Simulation summary

When rhombohedral Cr₂TaNbC₄ [R-3m] is calculated with GGA-PBEsol, the lowest q = 0 optical phonon frequency ν_opt (minus sign if imaginary) is 104.5 cm⁻¹.
We ran EAM (force field) on monoclinic Ta₅Co [C2/m] and found that its lowest q = 0 optical phonon frequency ν_opt (minus sign if imaginary) is 57.30 cm⁻¹.
When tetragonal LaNi₂BiAs [P4/nmm] is calculated with SevenNet-l3i5 (machine-learned potential), the lowest q = 0 optical phonon frequency ν_opt (minus sign if imaginary) is -26.92 cm⁻¹.
When orthorhombic PtAuAg₂ [Pmm2] is calculated with EAM (force field), the lowest q = 0 optical phonon frequency ν_opt (minus sign if imaginary) is 67.90 cm⁻¹.
We ran MACE-MPA-0 (machine-learned potential) on monoclinic Ag₂Al₂SSe₃ [C2] and found that its lowest q = 0 optical phonon frequency ν_opt (minus sign if imaginary) is 27.50 cm⁻¹.
When tetragonal Ti₄Fe₅Ga [P4/mmm] is calculated with PET-OMat-S (machine-learned potential), the lowest q = 0 optical phonon frequency ν_opt (minus sign if imaginary) is 74.10 cm⁻¹.
We ran GGA-PBEsol on trigonal KMnVF₆ [P312] and found that its lowest q = 0 optical phonon frequency ν_opt (minus sign if imaginary) is -555.0 cm⁻¹.
We ran PET-OMat-S (machine-learned potential) on tetragonal BaCa₃Pd [I4mm] and found that its lowest q = 0 optical phonon frequency ν_opt (minus sign if imaginary) is 55.38 cm⁻¹.
When trigonal V₃CoNi₂Si₃ [P3m1] is calculated with MACE-MPA-0 (machine-learned potential), the lowest q = 0 optical phonon frequency ν_opt (minus sign if imaginary) is 66.16 cm⁻¹.
When tetragonal BeZnSn₂As₄ [I-4] is calculated with PET-MAD-S 1.6 (machine-learned potential), the lowest q = 0 optical phonon frequency ν_opt (minus sign if imaginary) is 80.36 cm⁻¹.
When MnIrCoAl [F-43m] is calculated with r²SCAN, the lowest q = 0 optical phonon frequency ν_opt (minus sign if imaginary) is 185.6 cm⁻¹.
When orthorhombic K₂PdF₃Br [Amm2] is calculated with GGA-PBEsol, the lowest q = 0 optical phonon frequency ν_opt (minus sign if imaginary) is 41.49 cm⁻¹.
When monoclinic Fr₂Tl₃I₅ [C2/m] is calculated with PET-MAD-S 1.6 (machine-learned potential), the lowest q = 0 optical phonon frequency ν_opt (minus sign if imaginary) is 16.85 cm⁻¹.
We ran GGA-PBEsol on Sc2CoSiGe [C2/m] and found that its lowest q = 0 optical phonon frequency ν_opt (minus sign if imaginary) is 116.5 cm⁻¹.
When tetragonal Ag₄SnSb [P4/mmm] is calculated with GGA-PBEsol, the lowest q = 0 optical phonon frequency ν_opt (minus sign if imaginary) is 47.28 cm⁻¹.
When monoclinic Sc₆Te₃SeS₂ [C2/m] is calculated with PET-OMat-S (machine-learned potential), the lowest q = 0 optical phonon frequency ν_opt (minus sign if imaginary) is 77.14 cm⁻¹.
When CaAuSb [P63mc] is calculated with r²SCAN, the lowest q = 0 optical phonon frequency ν_opt (minus sign if imaginary) is 46.36 cm⁻¹.
When tetragonal PtAg₃ [I4/mmm] is calculated with GGA-PBEsol, the lowest q = 0 optical phonon frequency ν_opt (minus sign if imaginary) is 116.4 cm⁻¹.
We ran PET-OMat-S (machine-learned potential) on tetragonal ScFe₄As₂ [P4₂/mnm] and found that its lowest q = 0 optical phonon frequency ν_opt (minus sign if imaginary) is 109.6 cm⁻¹.
When orthorhombic BaMnN₃ [Cmcm] is calculated with r²SCAN, the lowest q = 0 optical phonon frequency ν_opt (minus sign if imaginary) is -58.89 cm⁻¹.
When rhombohedral SrMgZn₂ [R-3m] is calculated with DFT-LDA, the lowest q = 0 optical phonon frequency ν_opt (minus sign if imaginary) is 89.91 cm⁻¹.
When tetragonal Ta₄W₅ [I4/mmm] is calculated with EAM (force field), the lowest q = 0 optical phonon frequency ν_opt (minus sign if imaginary) is 84.80 cm⁻¹.
We ran PET-OMAD-S (machine-learned potential) on tetragonal La₂AgGa₂ [P4/mbm] and found that its lowest q = 0 optical phonon frequency ν_opt (minus sign if imaginary) is 37.44 cm⁻¹.
We ran GGA-PBEsol on Ir2Pd3 [R-3m] and found that its lowest q = 0 optical phonon frequency ν_opt (minus sign if imaginary) is 58.53 cm⁻¹.
When cubic IrRhZnAl [F-43m] is calculated with optB88-vdW, the lowest q = 0 optical phonon frequency ν_opt (minus sign if imaginary) is 163.7 cm⁻¹.
When orthorhombic RuIrCo₃ [Imm2] is calculated with GGA-PBEsol, the lowest q = 0 optical phonon frequency ν_opt (minus sign if imaginary) is 115.3 cm⁻¹.
We ran PET-OMat-S (machine-learned potential) on orthorhombic Au₅Ag₆Cu [Immm] and found that its lowest q = 0 optical phonon frequency ν_opt (minus sign if imaginary) is 44.34 cm⁻¹.
When tetragonal Ti₂VGe₂ [P4/mbm] is calculated with GGA-PBEsol, the lowest q = 0 optical phonon frequency ν_opt (minus sign if imaginary) is 129.8 cm⁻¹.
When Mn3Fe4 [C2/m] is calculated with MEAM (force field), the lowest q = 0 optical phonon frequency ν_opt (minus sign if imaginary) is 88.58 cm⁻¹.
When La3Pd2NiSn3 [P-62m] is calculated with GGA-PBEsol, the lowest q = 0 optical phonon frequency ν_opt (minus sign if imaginary) is 88.01 cm⁻¹.
When hexagonal Nb₆FeAs₂ [P-62m] is calculated with GGA-PBEsol, the lowest q = 0 optical phonon frequency ν_opt (minus sign if imaginary) is 94.02 cm⁻¹.
We ran GGA-PBEsol on cubic MgCu₂In [Fm-3m] and found that its lowest q = 0 optical phonon frequency ν_opt (minus sign if imaginary) is 104.3 cm⁻¹.